First-principles data

ordered W₀.₅Mo₀.₅Se₁.₅Te₀.₅ [P-3m1, no. 164], Sb-for-Se substitution (site 1 of 3), 1 in 24
functional: HSE06+D3(BJ)
computed largest spacing between adjacent energy levels near the Fermi level: 0.285 eV
computed HOMO-LUMO energy gap ΔEHL: 0.000 eV

Ir₂Lu₅(110) surface [C2/c, no. 15], 11.6 Å film
functional: vdW-DF2
remark: doubtful: it includes the strain energy of another functional's geometry
surface energy: 1.08 J/m2

Al₅Co₄Cu(101) surface [P4/mmm, no. 123], 11.1 Å film
functional: hybrid DFT (HSE06)
remark: doubtful: it includes the strain energy of another functional's geometry
surface energy: 1.50 J/m2

B₂TiW [Amm2, no. 38]
functional: r²SCAN+SOC
mean density of states in a window of roughly ±0.4 eV centred on EF: 0.209 states/eV per atom